compound; symmetry; system; method; remark; result
C; Fd-3m; Li at an interstitial site, at the global minimum of its migration energy profile; GGA-PBEsol; the same calculation in r2SCAN missed its lab check; diagonal component of the isotropic elastic dipole tensor, P11 = P22 = P33 (charge state +1, EF at VBM, positive for lattice expansion) 15.3 eV
amorphous SiO2 with 4.1 OH per 100 Å² of surface; -; "reaction O-H* + Hf(OtBu)4 → O-Hf(OtBu)3* + tBuOH (Hf(OtBu)4 = tetrakis(tert-butoxo)hafnium) at a full inhibitor layer of bis(dimethylamino)dimethylsilane (bound by SiMe2(NMe2)2 + H* → SiC4H12N* + C2H7N; 2.1 per nm²), less one molecule per cell,, 10 Pa gas pressure, 1.45 nm² cell"; transition-state theory on r²SCAN+rVV10; "not checked against measurements; one patch of a glass that a learned potential made; the reference layer relaxed to a lower form; the slab has a lower form; with estimated vibrations"; "log10 of the backward rate constant (s⁻¹) at 250 °C 9.4; EA (Arrhenius) for volatile product desorption at 250 °C 0.26 eV; log10 A (s⁻¹) for desorption of the gaseous product at 250 °C 14.5; log10 of the rate coefficient for desorption of the gaseous product in s⁻¹ at 250 °C 12.1; log10 of the fraction of impinging molecules that react at 250 °C -5.0"
amorphous In-Ga-Zn-O (In:Ga:Zn = 2:1:2); -; "Zn atom (bonded to 4 O; 3.40 Å from the defect) at an O vacancy holding one H (charge +1; as H on metal; the missing O was bonded to 3 In and 1 Zn; nearest metals Zn at 1.8 Å, In at 2.2 Å, In at 2.4 Å, In at 2.6 Å and In at 3.2 Å)"; HSE06 on r²SCAN geometries; "such values missed their lab check; a learned potential made the glass"; ⁶⁷Zn C_Q 38.4 MHz
AlAs; F-43m; sulfur replacing arsenic at the intrinsic stacking fault on the (111) plane, net charge +1 e; HSE06 on r²SCAN geometries; not checked against measurements; "dopant segregation energy at the site closest to the fault plane, taken from the side of the polar fault with the lower dopant energy, negative values meaning segregation is favored 0.027 eV; minimum segregation energy over sites near the planar fault, for the side of the polar fault on which the defect has the lower energy, negative if bound to the fault 0.002 eV"
bridged organosilica glass (SiCOH) with 25% CH2 and 75% O bridges (simulated as Si32C16O48H32); -; reaction Si-C + HF → Si-F + H-C of one molecule with one Si-C bond, scission of a representative 1.86 Å bond, with 2 O and 2 C around the attacked silicon and 2 H and 2 Si around the leaving carbon, whose other bonds lie 108°, 110° and 118° from it; r²SCAN+rVV10; "this method missed its lab check on reaction energies; the glass is a bond-switching model"; product-state energy with the free molecule plus empty glass as the zero of energy (negative = more stable) -0.90 eV
amorphous In-Ga-Zn-O (In:Ga:Zn = 2:1:1); -; In atom (bonded to 6 O at 2.12 to 2.48 Å), undefected host, quenched structure no. 3; r²SCAN with semicore states; "such values missed their lab check, which had only other elements; a learned potential made the glass"; ¹¹⁵In quadrupolar coupling constant C_Q 168 MHz
F⁻ formation from gaseous C2F5Br by electron-induced ion-pair dissociation, leaving CF2BrCF2⁺; -; parent molecule: bromopentafluoroethane; PBE0-D3(BJ)//ωB97X-D3(BJ); not checked against measurements; 0 K thermochemical threshold energy 10.62 eV
the aqueous cleavage of the Si-N bond of Si(NH2)3-NHSi(NH2)3 (a cluster model of silicon nitride) by water (helped by H3PO4); -; 3 further explicit waters, etchant at 1 mol/L, associative path; ωB97M-V/SMD//B3LYP-D4; this method missed its lab check; "fourth transition-state free energy with respect to infinitely separated reactants (silicon–nitrogen bond cleavage, 25 °C) -40.2 kJ mol⁻¹; ΔG of the product complex vs. separated reactants (25 °C) -110.6 kJ mol⁻¹"